(112̄4)-oriented hexagonal TaDyB₄ surface (P6/mmm) | DFT-r2SCAN | work function: 3.6 eV